When the Ba$_{\mathrm{Hf}}$-V$_{\mathrm{O}}$ complex in monoclinic hafnium dioxide (charge-state-specific ground-state geometry) is calculated with HSE06 hybrid DFT (remark: not checked against measurements), the lowest eigenvalue of the elastic dipole tensor in charge state -2, with the Fermi level at the VBM (positive for lattice expansion) is 8.8 eV, the P$_{2}$ (principal elastic dipole components ordered P$_{1}$ ≤ P$_{2}$ ≤ P$_{3}$, positive = expansive), q = -2, E$_{F}$ = E$_{VBM}$ is 20.8 eV and the highest principal component of the elastic dipole tensor, P$_{max}$ (charge state -2, Fermi level at the valence band maximum, positive for expansion of the host) is 30.0 eV.
We ran DD-r2SCAN on the Ca$_{\mathrm{Zr}}$-H$_{\mathrm{i}}$ complex in monoclinic zirconium oxide in P2$_{1}$/c (charge-state-specific ground-state geometry) (remark: not checked against measurements) and found that its lowest eigenvalue of the elastic dipole tensor in charge state -1, with the Fermi level at the VBM (positive for lattice expansion) is 6.0 eV, its P$_{2}$ (principal elastic dipole components ordered P$_{1}$ ≤ P$_{2}$ ≤ P$_{3}$, positive = expansive), q = -1, E$_{F}$ = E$_{VBM}$ is 7.7 eV and its highest principal component of the elastic dipole tensor, P$_{max}$ (charge state -1, Fermi level at the valence band maximum, positive for expansion of the host) is 16.5 eV.
We ran DFT (PBEsol) on the Fe$_{\mathrm{i}}$ defect in zincblende boron nitride (in the energetically most favorable arrangement on its migration route) (remark: a rival form or path lies close; not checked against measurements) and found that its lowest principal elastic dipole moment at charge 0 (positive sign: defect expands the lattice) is 24.1 eV, its middle principal value of the elastic dipole tensor P$_{ij}$ at q = 0 (positive = expands the crystal) is 45.7 eV and its P$_{1}$ in the 0 charge state (elastic dipole principal values ordered P$_{1}$ ≥ P$_{2}$ ≥ P$_{3}$, positive for dilatation of the crystal) is 45.7 eV.
When Be on Si's site next to Mg on Si's site in 4H-SiC in P63mc (in its lowest form at each charge) is calculated with DD-r2SCAN (remark: the spin is unsure; not checked against measurements), the lowest eigenvalue of the elastic dipole tensor in charge state -1, with the Fermi level at the VBM (positive for lattice expansion) is 0.5 eV, the P$_{2}$ (principal elastic dipole components ordered P$_{1}$ ≤ P$_{2}$ ≤ P$_{3}$, positive = expansive), q = -1, E$_{F}$ = E$_{VBM}$ is 9.4 eV and the highest principal component of the elastic dipole tensor, P$_{max}$ (charge state -1, Fermi level at the valence band maximum, positive for expansion of the host) is 18.8 eV.
We ran HSE06 hybrid DFT on vanadium (V, which isn't a vacancy) on Si's site in Si2N2O in Cmc21 (in its lowest form at each charge) (remark: the supercell may bias an open shell's anisotropy; not checked against measurements) and found that its lowest eigenvalue of the elastic dipole tensor in charge state -1, with the Fermi level at the VBM (positive for lattice expansion) is 7.0 eV, its P$_{2}$ (principal elastic dipole components ordered P$_{1}$ ≤ P$_{2}$ ≤ P$_{3}$, positive = expansive), q = -1, E$_{F}$ = E$_{VBM}$ is 11.3 eV and its highest principal component of the elastic dipole tensor, P$_{max}$ (charge state -1, Fermi level at the valence band maximum, positive for expansion of the host) is 15.8 eV.
We ran DD-r2SCAN on the C$_{\mathrm{O}}$-F$_{\mathrm{O}}$ complex in α-aluminium oxide (charge-state-specific ground-state geometry) (remark: the pair may not be bound; the supercell may bias an open shell's anisotropy; not checked against measurements) and found that its lowest eigenvalue of the elastic dipole tensor in charge state +2, with the Fermi level at the VBM (positive for lattice expansion) is 5.2 eV, its P$_{2}$ (principal elastic dipole components ordered P$_{1}$ ≤ P$_{2}$ ≤ P$_{3}$, positive = expansive), q = +2, E$_{F}$ = E$_{VBM}$ is 9.1 eV and its highest principal component of the elastic dipole tensor, P$_{max}$ (charge state +2, Fermi level at the valence band maximum, positive for expansion of the host) is 25.1 eV.
When F on O's site next to Hf on La's site in hexagonal La2O3 in P-3m1 (in its lowest form at each charge) is calculated with DD-r2SCAN (remark: the supercell may bias an open shell's anisotropy; unreliable, as a carrier is only weakly bound; not checked against measurements), the lowest eigenvalue of the elastic dipole tensor in charge state +1, with the Fermi level at the VBM (positive for lattice expansion) is -6.6 eV, the P$_{2}$ (principal elastic dipole components ordered P$_{1}$ ≤ P$_{2}$ ≤ P$_{3}$, positive = expansive), q = +1, E$_{F}$ = E$_{VBM}$ is -1.2 eV and the highest principal component of the elastic dipole tensor, P$_{max}$ (charge state +1, Fermi level at the valence band maximum, positive for expansion of the host) is -0.3 eV.
We ran HSE06 hybrid DFT on the Ca$_{\mathrm{Ga}}$-Mg$_{\mathrm{Ga}}$ complex in monoclinic gallia (charge-state-specific ground-state geometry) (remark: not checked against measurements) and found that its lowest principal elastic dipole moment at charge 0 (positive sign: defect expands the lattice) is 6.4 eV, its middle principal value of the elastic dipole tensor P$_{ij}$ at q = 0 (positive = expands the crystal) is 21.3 eV and its P$_{1}$ in the 0 charge state (elastic dipole principal values ordered P$_{1}$ ≥ P$_{2}$ ≥ P$_{3}$, positive for dilatation of the crystal) is 25.2 eV.
When the Cd$_{\mathrm{Ga}}$-Mn$_{\mathrm{Ga}}$ complex in wurtzite gallium mononitride (charge-state-specific ground-state geometry) is calculated with DD-r2SCAN (remark: not checked against measurements), the lowest eigenvalue of the elastic dipole tensor in charge state +1, with the Fermi level at the VBM (positive for lattice expansion) is 6.8 eV, the P$_{2}$ (principal elastic dipole components ordered P$_{1}$ ≤ P$_{2}$ ≤ P$_{3}$, positive = expansive), q = +1, E$_{F}$ = E$_{VBM}$ is 9.8 eV and the highest principal component of the elastic dipole tensor, P$_{max}$ (charge state +1, Fermi level at the valence band maximum, positive for expansion of the host) is 10.0 eV.
When the N$_{\mathrm{i}}$ defect in wurtzite beryllium monoxide in P6$_{3}$mc (in the energetically most favorable arrangement on its migration route) is calculated with DFT (PBEsol) (remark: not checked against measurements), the lowest eigenvalue of the elastic dipole tensor in charge state -1, with the Fermi level at the VBM (positive for lattice expansion) is 14.1 eV, the P$_{2}$ (principal elastic dipole components ordered P$_{1}$ ≤ P$_{2}$ ≤ P$_{3}$, positive = expansive), q = -1, E$_{F}$ = E$_{VBM}$ is 17.0 eV and the highest principal component of the elastic dipole tensor, P$_{max}$ (charge state -1, Fermi level at the valence band maximum, positive for expansion of the host) is 27.9 eV.
We ran r2SCAN meta-GGA on the Al$_{\mathrm{C}}$-Mg$_{\mathrm{C}}$ complex in cubic diamond (carbon) (charge-state-specific ground-state geometry) and found that its lowest eigenvalue of the elastic dipole tensor in charge state -1, with the Fermi level at the VBM (positive for lattice expansion) is 16.1 eV, its P$_{2}$ (principal elastic dipole components ordered P$_{1}$ ≤ P$_{2}$ ≤ P$_{3}$, positive = expansive), q = -1, E$_{F}$ = E$_{VBM}$ is 63.2 eV and its highest principal component of the elastic dipole tensor, P$_{max}$ (charge state -1, Fermi level at the valence band maximum, positive for expansion of the host) is 63.2 eV.
We ran DD-r2SCAN on the Al$_{\mathrm{Hf}}$-W$_{\mathrm{Hf}}$ complex in ordered Hf$_{0.5}$Zr$_{0.5}$O$_{2}$ in Pc (ordered alloy, lowest-energy configuration for each charge state) (remark: the supercell may bias an open shell's anisotropy; not checked against measurements) and found that its lowest principal elastic dipole moment at charge 0 (positive sign: defect expands the lattice) is -15.8 eV, its middle principal value of the elastic dipole tensor P$_{ij}$ at q = 0 (positive = expands the crystal) is -12.5 eV and its P$_{1}$ in the 0 charge state (elastic dipole principal values ordered P$_{1}$ ≥ P$_{2}$ ≥ P$_{3}$, positive for dilatation of the crystal) is -2.2 eV.